## Ag1 Sc1 Te2 (I-42d)
r2SCAN meta-GGA results
volume: 34.1 Å³ per atom

## S1 Te2 Zn3 (P3m1)
r2SCAN meta-GGA results
volume: 25.5 Å³ per atom

## V3Mn4Ga (R-3m), on the lattice of V3Mn4Si
PBEsol+DMFT results
largest lasting moment of a d shell in the paramagnet: 0.476 μB
largest instantaneous moment of a d shell: 1.983 μB
mass enhancement of the quasiparticles: 1.488

## C12H8N2Te4 (P-1), biaxially strained by +2% in the (001) plane
HSE06+D3(BJ) results
density of states within about 0.4 eV of the Fermi level: 0.072 states/eV per atom
energy relative to the unstrained cell: 0.912 meV/atom
mean in-plane stress, positive in tension: 0.557 GPa

## B2 Ni2 Y1 (Fddd), ε_[001] = +2%, uniaxial
r2SCAN meta-GGA results
lattice constant a: 5.744 Å
lattice constant b: 9.017 Å
lattice constant c: 9.478 Å
density: 6.168 g/cm³
mean distance to the nearest neighbour: 2.121 Å
shortest distance from Y to its first shell of neighbours: 2.841 Å

## Hf1 Mo2 N2 Ti1 (Pm)
HSEsol results
calculated band gap: 0.00 eV

## triclinic Mg2V2O7, ε_[010] = -0.5%, uniaxial
HISS results
remark: doubtful
electron effective mass: 4.85 electron masses

## Xe (Fm-3m), at 4 GPa
HSE06+D3 results
lattice constant a: 5.559 Å
density: 5.075 g/cm³
mean distance to the nearest neighbour: 3.931 Å
mean distance from the Xe site to its 12 nearest neighbours: 3.931 Å
expt.: Xe (fcc, Fm-3m) at ambient pressure: density 3.78 g/cm³ (4 K)

## Ir5 Pd1 (P4/mmm)
MACE-MPA-0 (machine-learned potential) results
bulk modulus: 344 GPa

## Al1 C2 Ti5 (P-6m2)
PET-OMAD-S (machine-learned potential) results
volume: 13.7 Å³ per atom

## Co1 Fe4 Tl5 (P4/mmm)
N12 results
formation energy: 0.60 eV per atom

## Au6 Mn1 Ta1 (C2/m)
r²SCAN+rVV10 results
remark: doubtful: it includes the strain energy of another functional's geometry
formation energy: -0.11 eV per atom

## Al2 Ga1 N6 Sc3 (Cm), uniaxial strain ∥ [001]: +1.6%, transverse dimensions constant
HSE06 hybrid DFT results
calculated smallest direct gap: 3.810 eV

## ZnNbVO6 (Cm)
DFT (PBEsol) results
volume: 11.5 Å³ per atom

## Ge3 Ni6 Si1 W2 (I4mm)
r2SCAN meta-GGA results
volume: 12.3 Å³ per atom

## ZnAl2O4 spinel, ε_[110] = -0.5%, uniaxial
LAK results
electron effective mass: 0.38 electron masses